PBEsol gives LaBiSc₂O₆ [R32, no. 155] (on the lattice of LaBiAl2O6) an effective mass of electrons of 0.43 m₀. PBEsol gives Ti$_3$V$_2$N$_5$ [Immm] (-1% uniaxial strain along [100]) a volume of 8.9 Å³ per atom.